hexagonal WC, uniaxially strained by +1.2% along [11̄00] by GGA-PBEsol -> density of states within about 0.2 eV of the Fermi level 0.149 states/eV per atom, energy relative to the unstrained cell 2.623 meV/atom, uniaxial stress, positive in tension 7.349 GPa, mean Fermi velocity 5.234 10⁵ m/s